MgAs2 (space group P21/m) was studied in r2SCAN, where its volume equals 21.9 Å³ per atom.
Within r²SCAN+D3(BJ), CdSnO3 (cadmium metastannate) (space group P21/m) (-0.75% uniaxial strain along [010]) is found to have a static dielectric constant of 9.2.
Within MS2, In3GaP2As2 (space group P3m1) is found to have a calculated smallest direct gap of 0.362 eV.
Within LAK, B2In2PAs3 (space group Cm) (remark: doubtful: it includes the strain energy of another functional's geometry) is found to have a formation energy of 0.13 eV per atom.